First-principles data

t-phase HfO2 (space group P42/nmc) with 6.25 cation% Sc and 6.25 cation% Ta, relaxed lattice parameters and positions (zero stress), one Hf28Sc2Ta2O64 SQS, no configurational averaging by r²SCAN+rVV10 (remark: the cell is held, and may deform if free) → ⟨Z*⟩ of Sc 4.02 e, ⟨Z*⟩ of Hf 5.27 e, ⟨Z*⟩ of Ta 6.21 e, ⟨Z*⟩ of O -2.63 e